Within HSE06 hybrid DFT, a pair made of a zinc-on-gallium antisite and a zinc-on-gallium antisite (Zn_Ga–Zn_Ga) in InGaZnO4 (space group P2/m) (Ga and Zn ordered in rows, charge 0, spin 1, about C2h symmetry, nucleus: Ga with 5 O at 1.86 to 2.20 Å, 3.8 Å from the atom with the most spin, mean of 4 alike) (remark: the isotropic part lacks core polarization) is found to have an A_iso(⁶⁹Ga) of -3.04 MHz and a dipolar hyperfine coupling T(⁶⁹Ga) (A∥ = A_iso + 2T) of 0.21 MHz.